Computed values

[MoF(OH)3(H2O)2]- in aqueous media, geometry: octahedral, multiplicity: 4; B3LYP-D4/C-PCM with no outer waters; highest harmonic wavenumber 3816 cm-1